crystal  system  theory  remark  IR intensity per cell with the field normal to the surface [km/mol]
OH-terminated α-cristobalite SiO2(101) with 4.9 single Si-OH groups per nm²  band of the Hf-N stretch of NH2 bonded to Hf (mixed with the rock of NH2 bonded to Hf; one mode per cell) at the reacting site after the step O-HfI3* + NH3 → O-HfI2(NH2)* + HI (earlier: HfI4 binds at O-H and loses I as HI), lateral cell size 1.6 nm²  rev-vdW-DF2  not checked against measurements; the product may have lower forms  0.1
pristine Ir(111)  band of the symmetric Mo-F stretch of F bonded to Ir and Mo (mixed with the Ir-Mo stretch of Mo bonded to five F and Ir; skeletal bend at Mo bonded to five F and Ir; the lower in wavenumber of 2 such; one mode per cell) at the reacting site after the step MoF6 → MoF5* + F*, lateral cell size 1.0 nm²  r²SCAN+rVV10  not checked against measurements; the product may have lower forms  10